Simulation summary

Al₄AgPt₃Ca₂ (space group P4̄m2) by r2SCAN => formation energy per atom -0.91 eV atom⁻¹
AgTh₃C (space group Cmcm) by r2SCAN => N(E_F) 0.77 per eV per atom